Computed values

formula, space group, case, method, calculated smallest direct gap [eV]
SnLaSbO6 (11-20), No. 149, thickness t = 8.0 Å, HSE06, 3.889